Simulation summary

Compound, Case, Functional, Remark, Reaction barrier referenced to the separately adsorbed reactants [eV]
CH2* + O* → CH* + OH* on Ru(0001), -, rev-vdW-DF2, this method missed its lab check, 1.29
MoO2Br2* + Si* → MoO2Br* + SiBr* on Mo(111), -, optB88-vdW//rev-vdW-DF2, the same calculation in rev-vdW-DF2 missed its lab check; a reactant or product has no intact minimum, 0.91
step RhCl(PF3)2* + Si* → Rh(PF3)2* + SiCl* on Rh(111) with a preadsorbed Si coverage of 10.2 nm⁻², 1.57 nm² cell, RPBE//rev-vdW-DF2, "an adsorbed state may be short-lived; it may split as it lands; the surface itself rearranges; the barrier may be too low, as DFT didn't follow the whole path", 0.54